Crystal & Symmetry & System & Functional & Remark & Result \\
\hline
B at the (530)[001] Σ17 symmetric tilt GB in bcc W & - & area per solute atom of 0.88 nm² & PBEsol & only its sign in r2SCAN was checked against measurements & Rice-Wang change in cleavage work per impurity atom (negative when embrittling), impurity at its minimum-energy site on either cleaved surface 0.03 eV \\
initially bare monoclinic HfO2(-111), after adding 5.3 HF per nm² & - & one impact of a neutral 25 eV Ar atom, at normal incidence, lateral offsets 1.68 Å from H (0.8 Å down from the top) and 1.51 Å from O (1.7 Å down from the top), surface at 0 K, at F_max on the projectile & r2SCAN+rVV10 on r2SCAN geometries & not checked against measurements; one trajectory, not a mean & potential energy V (zero for the slab at rest with the projectile far away) 19.23 eV \\
cubic C & No. 227 & H_i at the core of the undissociated 60° dislocation, Burgers vector 1/2⟨110⟩, line along ⟨110⟩, glide plane (111), core structure: glide set, with a 5/7 ring and its core atoms paired along the line, one defect per 10.1 Å of line & dielectric-dependent r2SCAN hybrid on r2SCAN geometries & the same calculation in r2SCAN missed its lab check in Si & E_b to the dislocation (q = 0, E_b > 0 attractive) 4.21 eV \\
reaction Ru(PhEt)(chd)* → Ru(cyclo[C(CH2CH2)CHCHCHCHCH])(chd)* + H* on Ru(10-15) precovered with 5.9 CO per nm² & - & 1.69 nm² cell, PhEt: ethylbenzene, chd: 1,3-cyclohexadiene & harmonic transition-state theory on r2SCAN+rVV10//rev-vdW-DF2 & the same calculation in rev-vdW-DF2 missed its lab check on clean surfaces' barriers; may be too fast, as any rise to the separated fragments isn't counted & log10 of the unblocked reaction probability per gas-surface encounter at 300 °C (no blocking by the layer) 0.0 \\
bare hexagonal La2O3(0001) surface & - & O atom (bonded to C, and to La of the surface; one of 3 alike) of intact adsorbed Mo(CO)6, adsorbed at an areal density of 0.83/nm² & HSE06 ΔSCF on r2SCAN+rVV10 geometries & not checked against measurements; a bond of the surface opens; a little less sure, as it converged slowly & shift in O 1s binding energy from O bonded to C in gaseous hexacarbonylmolybdenum -2.14 eV \\
SiO2 on Si0.75Ge0.25(110) strained to the silicon lattice & - & Si dangling bond (backed by three Si, a centre of the Pb family) near the interface, 0.7 Å into the Si0.75Ge0.25 from interface 2, total charge 0, reaction: Si• + HF → Si-F + H & HSE06 & one path at one site in one model; the released atom ends up bonded, not free; not checked against measurements & forward barrier height 1.01 eV; activation energy for the reverse reaction, E_a,r 1.19 eV; reaction energy ΔE_r (E_FS − E_IS) -0.18 eV \\
rutile SnO2 & P42/mnm & Zn on Sn's site next to interstitial H, charge 0, spin 1/2, about C1 symmetry, nucleus: O with 2 Sn at 2.15 to 2.16 Å and 1 Zn at 2.35 Å, with the most spin & HSE06 & - & isotropic part of the ¹⁷O hyperfine tensor -50.6 MHz; A_dip(¹⁷O) (A∥ = A_iso + 2A_dip) -134 MHz; electric quadrupole interaction constant eQV_zz/h of O-17 -14.1 MHz; quadrupole asymmetry parameter 0.41; spin density integrated over the atom's Voronoi cell 0.925 electrons; s-orbital spin population in the atom's PAW sphere 0.013 electrons \\
Ru(C6H6)(chd) adsorbed on Al-terminated RuAl(100) precovered with 4.3 C2H5 per nm² & - & 1.61 nm² cell, chd: 1,3-cyclohexadiene & RPBE//rev-vdW-DF2 & the same calculation in rev-vdW-DF2 missed its lab check on clean surfaces & adsorption energy E_ads (negative = bound) 1.19 eV; change in adsorption energy relative to the clean surface (positive = weaker binding) 0.98 eV \\
amorphous In-Ga-Zn-O (In:Ga:Zn = 1:4:1) & - & In atom (bonded to 5 O at 2.00 to 2.39 Å), non-defective cell, melt-quench realization 3 & r2SCAN with semicore states & such values missed their lab check, which had only other elements; a learned potential made the glass & QCC C_Q for In-115 -296 MHz \\
AlF3 + CH3SH → Al(CH3S)F2 + HF (gas-phase protonolysis) & - & - & collision-limit rate theory on PBE0-D3(BJ)//ωB97X-D3(BJ) & the same calculation in ωB97M-V missed its lab check on rates; no saddle was found, and the real rate may be far lower & log10 of an upper limit on the rate constant (cm³ molecule⁻¹ s⁻¹) at 100 °C in the high-pressure limit -18.4; log10 of an upper limit on the rate constant (cm³ molecule⁻¹ s⁻¹) at 200 °C in the high-pressure limit -16.5; log10 of an upper limit on the rate constant (cm³ molecule⁻¹ s⁻¹) at 300 °C in the high-pressure limit -15.3; log10 of an upper limit on the rate constant (cm³ molecule⁻¹ s⁻¹) at 400 °C in the high-pressure limit -14.4 \\
hexagonal GeO2 & - & defect pair of the H interstitial and the H interstitial, charge 0, C2 symmetry, atom: one of the defect's two H, with 1 H as neighbours & r2SCAN & - & on-site force constant along the stiffest axis (all other atoms fixed) 37.2 eV/Å²; on-site force constant along the intermediate principal axis (all other atoms fixed) 1.85 eV/Å²; on-site force constant along the softest direction (all other atoms fixed) 0.84 eV/Å²; ΔZPE (H − D, harmonic approximation) 64 meV \\
the aqueous cleavage of the Si-H bond of Si(SiH3)2F-H (a cluster model of silicon) by water (helped by H3PO4) & - & 3 further explicit waters, etchant at 1 mol/L, associative path & PBE0-D3(BJ)/SMD//B3LYP-D4 & this method missed its lab check; the change with temperature is unreliable & lg(k/s⁻¹) per bond from Eyring theory at 80 °C and c(etchant) = 1 mol/L -0.9; lg(k/s⁻¹) per bond from Eyring theory at 160 °C and c(etchant) = 1 mol/L -0.2 \\
reaction Al(Me-amd)(CH3)* → Al(Me-amd)* + CH3* on Al/Cu-terminated θ-CuAl2(101) & - & Me-amd: N,N'-dimethylacetamidinate & r2SCAN+rVV10//rev-vdW-DF2 & the same calculation in rev-vdW-DF2 missed its lab check & E_a from the adsorbed reactant 0.65 eV \\
Ge & - & defect pair of Ga on a lattice site and Ga on a lattice site, total magnetization (μB): 1 for q = -1, 0 for q = -2 & HSE06 & the pair isn't bound at some charges & ΔQ (-1/-2) 1.86 amu^½ Å; maximum atomic displacement between charge states -1 and -2 0.08 Å \\
atomic I on Ni2Si(100) (δ phase, axes b < a < c, Ni-terminated) precovered with 13.4 Si per square nanometre & - & cell cross-section 1.05 nm^2 & RPBE//rev-vdW-DF2 & the same calculation in rev-vdW-DF2 missed its lab check on clean surfaces; the surface itself rearranges & adsorption energy E_ads (negative = bound) -2.37 eV; change in adsorption energy relative to the clean surface (positive = weaker binding) 0.17 eV \\
hexagonal Re & No. 194 & isolated 0.48 nm thick (10-10) slab, 4-atomic-layer slab, Re termination on both sides, each cut 0.80 Å above the adjacent layer, 300 K, current ∥ [1-210] & PBEsol + non-self-consistent spin-orbit coupling on rescaled r2SCAN geometries & not checked against measurements & conductance per unit width in the ballistic limit 7.29 G₀/nm; Sharvin conductance per unit area 1.19 ×10¹⁵ S/m²; conductance per unit cross section relative to bulk in the ballistic limit 1.22; ratio of electrical conductivity to that of the bulk for a common constant relaxation time 1.09 \\
clean wurtzite ZnO(10-10) & - & F atom (in F5W; bonded to W; F-W 1.83 Å; one of 3 alike) of the adsorbed product of the step WF6 → WF5* + F*, adsorbed at an areal density of 0.75/nm² & HSE06 ΔSCF on r2SCAN+rVV10 geometries & not checked against measurements; the product may have lower forms; less sure, as electrons probably drifted into a level that the hole pulls down & F 1s core-electron binding energy shift (ΔCEBE) relative to F bound to W in an isolated WF6 molecule -2.26 eV \\
copper substituting for cobalt at the coincidence interface between Si-terminated CoSi2(111) and Ru(0001) & - & one impurity atom per 0.86 nm², near-coincidence match of 7:13 surface cells, in-plane rotation 5.2°, misfit accommodated by straining the ruthenium 2% and 2% & PBEsol & the same calculation in r2SCAN missed its lab check; an idealized interface, with no sites tried inside the Ru; the conductor would break within itself first & free-surface minus interface segregation energy per solute atom (Rice-Wang, negative = embrittling), with the solute on the CoSi2 fracture surface -0.30 eV \\
monoclinic ZrO2 & P21/c & C on O's site next to Nb on Zr's site, charge -2, spin 1/2, on the O site with 4 Zr at a mean 2.21 Å, about C1 symmetry, nucleus: Zr with 6 O at 2.08 to 2.30 Å and 1 C at 2.15 Å, 3.3 Å from the atom with the most spin & r2SCAN on HSE06 geometries & hardly checked against measurements for such a metal; the isotropic part lacks core polarization; in a test radical the isotropic part was over 25% off the all-electron value & Zr-91 spin-dipolar hyperfine constant A_dip (A∥ = A_iso + 2A_dip) 0.46 MHz \\
gaseous MoO2Cl2(NHMe2) & - & name: dichloro(dimethylamine)dioxomolybdenum & binary-encounter-Bethe (BEB) theory on G0W0 levels//ωB97X-D3(BJ) & not checked against measurements & total electron-impact ionization cross section Q_ion(12 eV) 0.380 Å²; total electron-impact ionization cross section Q_ion(15 eV) 2.60 Å²; total electron-impact ionization cross section Q_ion(20 eV) 7.61 Å²; total electron-impact ionization cross section Q_ion(30 eV) 14.8 Å²; total electron-impact ionization cross section Q_ion(50 eV) 21.0 Å²; total electron-impact ionization cross section Q_ion(70 eV) 22.6 Å² \\
CH4* → CH3* + H* on the Al-terminated NiAl(100) surface & - & - & harmonic transition-state theory on rev-vdW-DF2 & this method missed its lab check on barriers & lg(k_fwd/s⁻¹) at 200 °C 1.9; lg(k_fwd/s⁻¹) at 300 °C 3.2; lg(k_fwd/s⁻¹) at 400 °C 4.2; base-10 logarithm of the per-site reverse rate constant in s⁻¹ at 300 °C and unit coverages -1.4; log10 of the reaction probability per gas-surface collision at 300 °C -8.3 \\
first intermediate in the wet etching of silicon nitride by OH⁻(aq), modeled as Si-N bond breaking in the Si(OH)3-NHSiH3 cluster & - & 2 further explicit waters, etchant at 1 mol/L, associative path; at this point: adduct & ωB97M-V/SMD//B3LYP-D4 & - & Wiberg bond index of the Si–N bond to the leaving group 0.72; intrinsic atomic orbital (IAO) charge on the Si center 1.82 e; charge of the departing N atom in the intrinsic atomic orbital basis -1.19 e \\
Ir substituting for one Al atom at a depth of 4.0 Å in Al-terminated Al3Ti(110) & - & Ir displaced from the lattice site after relaxation & r2SCAN+rVV10 on rescaled rev-vdW-DF2 geometries & the same calculation in rev-vdW-DF2 missed its lab check on pure metals & substitution energy E_sub (Ir on the Al site, elemental solid reference states) 0.26 eV \\
clean Ge(001)-2×1 at an in-plane strain of −3.0% & - & neutral Al atom on Ge's site, periodic surface cell, 1.20 nm² & r2SCAN+rVV10 & - & average Al–host bond length for Al in the sixth atomic layer 2.42 Å; average Al–host bond length, ninth atomic layer 2.42 Å \\